According to r2SCAN meta-GGA, an O atom (bonded to 2 In and 2 Ga; 3.42 Å from the defect) at an O vacancy with one H 5.5 Å away (charge +1; as H on metal; the missing O was bonded to 1 In and 2 Ga; the metals nearest to the vacant site are Ga at 1.8 Å, Ga at 2.1 Å, In at 2.3 Å, Ga at 2.8 Å and Ga at 3.3 Å) in non-crystalline In–Ga–Zn oxide with [In]:[Ga]:[Zn] = 2:3:1 (remark: such values missed their lab check; a learned potential made the glass) has a C_Q(¹⁷O) of -1.48 MHz and a quadrupolar asymmetry of 0.06.
At the HISS level, an As dangling bond (backed by three Ga) with added Cl near the interface of HfO2 on GaAs(110) (1.1 Å into the GaAs from interface 2, the lower (110) face of GaAs against HfO2) (remark: one site in one model; shallow levels aren't counted; a lower structure may be missing; the passivant doesn't stay bonded at the defect; the defect moves or rebonds away from this site; its depth differs with its charge) shows an equilibrium trap charge state with the Fermi level at E$_v$ of GaAs of -1 e and a thermodynamically stable charge state at E$_F$ = E$_{CBM}$ in GaAs of -2 e.
At the r2SCAN meta-GGA level, substitutional Al on the Si site at the 90° Shockley partial dislocation in elemental silicon (Si) (Fd$\bar{3}$m) (Burgers vector 1/6⟨112⟩, line along ⟨110⟩, glide plane (111), core structure: glide set, with the single-period reconstruction, one defect per 15.4 Å of line) shows a d$_{NN}$(Al), bulk, q = -1 of 2.41 Å and a q_Löwdin(Al), bulk, defect charge -1 of 0.04 e.
According to r2SCAN meta-GGA, K impurity in ruthenium monoaluminide (RuAl) (Pm$\bar{3}$m) (element-rich limits at μ$_i$ = μ$_i$(pure element) or where a vacancy formation energy reaches zero, other compounds neglected) (remark: this method missed its lab check; this route is in doubt) has an activation energy for Al-vacancy-mediated diffusion at equilibrium under Ru-rich conditions, referenced to the most stable site of 5.42 eV and an equilibrium activation energy Q for diffusion via Al vacancies in the Al-rich limit, measured from its lowest-energy site of 9.69 eV.